Calculated properties

We ran r2SCAN+rVV10//rev-vdW-DF2 on fluorine-assisted abstraction CH3OH* + F* → CH3O* + HF* on Ru(0001) precovered with 11.8 F per nm² (lateral cell area: 1.02 nm²) (remark: not checked against measurements; an adsorbed state may be short-lived) and found that its energy of reaction with all species adsorbed separately is -0.55 eV.
When Ru on Sc's site in cubic Sc2O3 (space group Ia-3) (on the 8a site with 6 O neighbours at a mean 2.12 Å) is calculated with r2SCAN (remark: the spin is unsure), the number of singly occupied orbitals in the -4 charge state is 1, the on-site magnetic moment of Ru in the +4 charge state, integrated over the PAW sphere is 1.09 μ_B, the on-site magnetic moment of Ru in the +3 charge state, integrated over the PAW sphere is 1.56 μ_B, the on-site magnetic moment of Ru in the +2 charge state, integrated over the PAW sphere is 2.15 μ_B, the on-site magnetic moment of Ru in the +1 charge state, integrated over the PAW sphere is 1.61 μ_B and the on-site magnetic moment of Ru in the 0 charge state, integrated over the PAW sphere is 0.87 μ_B.
When a single Cu adatom at a B-type step on Cu(111) with Bi in every other edge site is calculated with RPBE (remark: the same calculation in r2SCAN+rVV10 missed its lab check on barriers; the adatom is metastable, as it's lower once it enters or rearranges the surface; it may sink or react before it hops; the added element's arrangement is assumed), the descent saddle-point energy for the hop mechanism, relative to the upper-edge adsorption site is 0.771 eV and the Ehrlich–Schwöbel barrier via hopping (saddle-point energy at the step minus that on the terrace) is 0.705 eV.
We ran r2SCAN-D4/SMD//B3LYP-D4 on the aqueous cleavage of the Si-N bond of Si(NH2)2(OH)-NH2 (a cluster model of silicon nitride) by F⁻ with NH4⁺ (3 further explicit waters, etchant at 1 mol/L, its parts already together, associative path) (remark: this method missed its lab check) and found that its relative Gibbs energy of the pre-reactive complex (25 °C, separated reactants as zero) is 3.5 kJ mol⁻¹, its Gibbs free energy of the first transition state (Si-F bond formation) relative to the separated reactants at 25 °C is 29.0 kJ mol⁻¹, its free energy ΔG of the reaction intermediate referenced to infinitely separated reactants (adduct, 25 °C) is -24.7 kJ mol⁻¹, its G_rel(TS2) at 25 °C (Si–N bond rupture, isolated reactants = 0) is -2.4 kJ mol⁻¹ and its ΔGPC relative to isolated reactants (T = 25 °C) is -65.5 kJ mol⁻¹.
We ran HSE06 on B on the C site paired with vanadium on the Si site in 4H-silicon carbide (4H polytype, charge -1, spin 1/2, on the quasi-cubic site of C and the quasi-cubic site of Si, about Cs symmetry, nucleus: Si with 3 C at 1.90 to 1.92 Å and 1 B at 1.92 Å, 3.21 Å from the atom with the most spin, mean of 2 alike) (remark: a mean over unlike nuclei or directions; sensitive to the k-mesh; the isotropic part lacks core polarization) and found that its ²⁹Si Fermi contact term is -33.1 MHz and its anisotropic part b of the silicon-29 hyperfine interaction (where A∥ = a + 2b) is -1.63 MHz.
We ran r2SCAN ΔSCF on C on the B site paired with Si on the B site (C_B–Si_B) in h-boron nitride (at the measured lattice, charge 0, atom: C with 3 N at 1.33 to 1.40 Å, part of the defect) (remark: such values missed their lab check; less sure, as charge may have moved towards the hole) and found that its C 1s BE shift referenced to the carbon-on-nitrogen defect with charge -1 is 7.97 eV and its final-state component of the C 1s CLS (vs. C_N with q = -1) is -0.73 eV.
When mode I cleavage on (111) in cubic cadmium selenide (space group F-43m) (complementary Cd- and Se-terminated surfaces, initial interplanar distance 2.65 Å at the cleavage plane) is calculated with r2SCAN+rVV10 on r2SCAN geometries (remark: not checked against measurements; may depend on the slab's thickness), the Griffith work of fracture after relaxation in a 1×1 in-plane cell (both fracture surfaces together) is 2.13 J m-2 and the sum of the unrelaxed surface energies of the two cleavage faces (γ1 + γ2) is 2.22 J m-2.
We ran r2SCAN on (Al, W) co-doped monoclinic HfO2 (P21/c) with 6.25% Al and 3.12% W on the cation sites (stress-free, Hf29Al2WO64 SQS supercell, one configuration) and found that its mean static relative permittivity at constant strain is 18.3, its smallest principal value of εr^S (static) is 15.1, its intermediate principal clamped static permittivity ε^S is 18.9 and its largest principal static dielectric constant at fixed strain is 20.9.
We ran r2SCAN on the (001) tetragonal AuCu surface (space group P4/mmm) (L1₀ ordered, 17.9 Å slab, 1×1 in-plane cell, relaxed, split between planes 1.79 Å apart, Cu outermost on one side and Au on the other, first-layer Cu atom on the Cu side) and found that its z − z_bulk (z along the outward surface normal) is -0.08 Å, its lateral displacement relative to the bulk-terminated position is 0.00 Å, its net Bader charge is 0.19 e and its minimum Cu-Au distance is 2.638 Å.
We ran LAK on r2SCAN+rVV10 geometries on HfS2 in space group P-3m1 doped to 6.2×10²⁰ cm⁻³ with Re on the Hf sublattice (4.17% of sites) (layered bulk, neutral dopants in a periodic supercell, undoped r2SCAN+rVV10 lattice parameters, without SOC) (remark: not checked against measurements) and found that its CB velocity ratio (doped/undoped, corrected for zone folding, at the EF expected for 1 e⁻ per dopant) is 0.93, its conduction-band spectral weight after unfolding, at the energy one electron per impurity atom would reach is 77 %, its Re contribution to the conduction band at the energy reached by filling it with one electron per dopant is 12 % and its fraction of the conduction band on the replaced host atom prior to doping, at the filling level for one electron per dopant is 3.4 %.
We ran binary-encounter-Bethe (BEB) theory on G0W0 levels//ωB97X-D3(BJ) on gaseous TeCl(NEtMe) (name: chloro(ethylmethylamido)tellurium) (remark: not checked against measurements) and found that its ⟨σ_ion v⟩ for Maxwellian electrons at kT_e = 2 eV is 9.4e-16 m³/s, its ⟨σ_ion v⟩ for Maxwellian electrons at kT_e = 3 eV is 6.1e-15 m³/s, its ⟨σ_ion v⟩ for Maxwellian electrons at kT_e = 5 eV is 3.4e-14 m³/s and its ⟨σ_ion v⟩ for Maxwellian electrons at kT_e = 10 eV is 1.6e-13 m³/s.
We ran RPBE on cubic aluminum arsenide (space group F-43m) (pulled along [111] under a steady isostatic pressure of 4 GPa, otherwise free to deform, stress and strain zeroed after pressurization) (remark: not checked against measurements) and found that its ideal tensile strength (ITS, first local maximum in true stress) is 16.8 GPa and its ε_eng at peak tensile stress is 20 %.